formula, symmetry, functional, result, experiment
ZnAl₂GeN₄, I-42m, DFT-r2SCAN, r2SCAN electronic dielectric constant 4.86, -
FeTiO3, Cc, r2SCAN+U, highest magnetic moment on any atom 3.40 μB; volume magnetization μ_0M 0.00 T; magnetic energy difference ΔE = E_other − E_FM (lowest-energy other order) -22 meV per magnetic atom, "FeTiO3 (ilmenite, R-3): ordered moment 4 μB (for Fe)"